Simulation summary

Ag3TaS4 in Pmn21, orthorhombic
functional: a learned potential, harmonic, on a structure that the potential relaxed and DFT didn't
lowest optical phonon at Γ (negative if imaginary) by a learned potential: 12 cm⁻¹
highest phonon at Γ without the LO shift by a learned potential: 432 cm⁻¹
lowest phonon among the waves that double the cell (negative if imaginary) by a learned potential: -4 cm⁻¹
top of the phonon spectrum by a learned potential: 444 cm⁻¹

LiZn3 in R-3c, rhombohedral
functional: a learned potential, harmonic, on a structure that the potential relaxed and DFT didn't
lowest optical phonon at Γ (negative if imaginary) by a learned potential: -74 cm⁻¹
highest phonon at Γ without the LO shift by a learned potential: 397 cm⁻¹
lowest phonon among the waves that double the cell (negative if imaginary) by a learned potential: -43 cm⁻¹
most imaginary phonon (negative, or 0 if there is none) by a learned potential: -74 cm⁻¹
top of the phonon spectrum by a learned potential: 404 cm⁻¹

KPN2 in I-42d
functional: a learned potential, harmonic, on a structure that the potential relaxed and DFT didn't
lowest optical phonon at Γ (negative if imaginary) by a learned potential: 108 cm⁻¹
highest phonon at Γ without the LO shift by a learned potential: 1220 cm⁻¹
lowest phonon among the waves that double the cell (negative if imaginary) by a learned potential: 55 cm⁻¹
most imaginary phonon (negative, or 0 if there is none) by a learned potential: 0 cm⁻¹
top of the phonon spectrum by a learned potential: 1271 cm⁻¹
mean phonon frequency by a learned potential: 491 cm⁻¹

BaInO in P4/nmm, tetragonal
functional: a learned potential, harmonic, on a structure that the potential relaxed and DFT didn't
lowest optical phonon at Γ (negative if imaginary) by a learned potential: 31 cm⁻¹
highest phonon at Γ without the LO shift by a learned potential: 379 cm⁻¹
lowest phonon among the waves that double the cell (negative if imaginary) by a learned potential: -4 cm⁻¹
top of the phonon spectrum by a learned potential: 405 cm⁻¹